Computed values

## ordered Sr₀.₅Ca₀.₅UO₄ (P2/m)
LDA results
mean electronic relative permittivity: 6.247
long-wavelength refractive index (mean over directions): 2.499

## Ta₂Ba₂O₇ (110) surface (C2/m), 18.6 Å film
HSE06 results
computed band gap: 5.41 eV

## Rh₂CaBa₃O₉ (P3̄m1), Ni_{Rh}, 1 in 4
HSE06 results
remark: doubtful: the cell isn't fully relaxed
substitution energy: 0.67 eV

## V3SnO8 (P1), Cr substituting for V (site 3 of 3), 1 in 9
HSE06 results
computed widest gap near the Fermi level: 2.187 eV
computed gap between filled and empty levels: 2.187 eV
net spin moment of the cell: 10 μB
largest spin moment on one atom: 2.558 μB

## Al₃RhRu₂ (P3̄m1), neutral v_{Al} (next to 2 Rh and 6 Ru), 36-atom cell, from the pure elements
HSE06 results
remark: doubtful: it includes the strain energy of another functional's geometry
formation energy: 5.70 eV

## Zn₄LaMg₈ (I4/mmm)
r2SCAN results
remark: doubtful
density of states within about 0.4 eV of the Fermi level: 0.326 states/eV per atom

## AlZnTi₃ (010) surface (Cmcm), 10.3 Å film
HSE06 results
work function: 4.16 eV

## Ti2Co3Al2 (R3m)
HSE06 results
computed band gap: 0.00 eV

## AlMg₅Ca₆ (C2/m), neutral v_{Ca} (next to 1 Al, 6 Ca and 7 Mg), 24-atom cell, from the pure elements
rMS-RPBEl results
remark: doubtful: it includes the strain energy of another functional's geometry
formation energy: 0.67 eV

## β-sodium azide, C_{N} (4-fold site), 1 in 39
PBEsol results
substitution energy: 3.09 eV

## Ti2V2C3N (R-3m)
HSE06 results
density of states within about 0.2 eV of the Fermi level: 0.344 states/eV per atom

## Ga₂Cu₂Y (P4/nmm), neutral Ga_{Cu} (4-fold site), 30-atom cell
r2SCAN results
density of states within about 0.4 eV of the Fermi level: 0.393 states/eV per atom